First-principles data

compound  system  method  remark  result
clean (010)-oriented NiSi surface (Pnma convention, b shorter than a and c)  surface Ni atom (bonded to 4 Si, and to In of the adsorbate; 0.1 Å below the adsorbate-free surface's top heavy atom; one of 2 alike) beside reacted InMe3 (split into CH3In (on Ni and Si) and 2 × CH3 (on Si)), coverage 0.89 per nm²  r2SCAN on r2SCAN+rVV10 geometries  the thin slab distorts; the surface is metastable, as it has a lower form; other products may be lower  Bader atomic charge q(Ni) in the electronic ground state -0.51 e; Bader charge of Ni with the core hole (hole charge included) -0.11 e; peak-to-peak variation of the initial-state nickel 2p3/2 shift among like atoms 0.10 eV
clean NiAl(110)  surface Ni atom (bonded to 6 Al and 4 Ni, and to Si of the adsorbate; 0.1 Å below the adsorbate-free surface's top heavy atom) beside reacted SiH3Cl (split into SiH3 (on Ni) and Cl (on Al and Ni)), coverage 1.08 per nm²  r2SCAN on r2SCAN+rVV10 geometries  other products may be lower  Bader atomic charge q(Ni) in the electronic ground state -1.82 e; Bader charge of Ni with the core hole (hole charge included) -0.99 e